Calculated properties

crystal  symmetry  system  method  remark  result
Ba2Mn2Sb2O  P63/mmc  -  PBE  doubtful  density of states within about 0.4 eV of the Fermi energy 0.342 states/eV per atom
HfWV2O8  Cmmm  spins alternating (110) planes  LDA  -  density of states within about 0.4 eV of the Fermi energy 0.553 states/eV per atom; maximum site-projected spin moment 1.457 μB